Simulation summary

Within WC, the rosiaite-type PbSb₂O₆(112̄0) surface (slab thickness = 8.1 Å) is found to have an IP of 7.0 eV.